Simulation summary

| formula | system | functional | mean static permittivity (at fixed strain) | lowest principal static permittivity (at fixed strain) | middle principal static permittivity (at fixed strain) | highest principal static permittivity (at fixed strain) |
|---|---|---|---|---|---|---|
| monoclinic (P21/c) HfO2 with Gd on 12.5% of the cation sites and Ta on 12.5% of the cation sites | stress-free, one quasi-random Hf24Gd4Ta4O64 cell | PBEsol | 19.6 | 15.8 | 20.4 | 22.7 |